Calculated properties

Calculations on TiAu2Al (space group Fm-3m) with PET-OMAD-S (machine-learned potential) yield a bulk modulus of 143 GPa.
With PET-OMat-S (machine-learned potential), we obtain for Sn4AuRu (space group P4/mmm) a bulk modulus of 71 GPa.
With DFT (PBEsol), we obtain for SnTiBa2S6 (space group Fm-3m) a bulk modulus of 71 GPa.
Calculations on Ba4AuZn (space group P4/mmm) with HSE06 hybrid DFT yield a bulk modulus of 16 GPa.
With r2SCAN meta-GGA, we obtain for Sb2Te2SeS (space group P-1) (remark: doubtful: this method may have relaxed the cell to another structure than the given one) a bulk modulus of 11 GPa.
Calculations on La3Sb2Te (space group P-3m1) with SevenNet-0 (machine-learned potential) yield a bulk modulus of 53 GPa.
With DFT (PBEsol), we obtain for IrTiAs (space group P-62m) a bulk modulus of 215 GPa.
Calculations on BiSb3Se6 (space group Pm) with r²SCAN+D3(BJ) yield a bulk modulus of 30 GPa.
Calculations on AuIn2Ag (space group I4mm) with PET-OMAD-S (machine-learned potential) yield a bulk modulus of 68 GPa.
Calculations on Sn2SiGe2 (space group Cm) with PET-OMat-S (machine-learned potential) yield a bulk modulus of 49 GPa.
With Stillinger-Weber (force field), we obtain for CdHgZnS3 (space group Imm2) a bulk modulus of 72 GPa.
With GAM, we obtain for IrNaS2 (space group P-3m1) a bulk modulus of 69 GPa.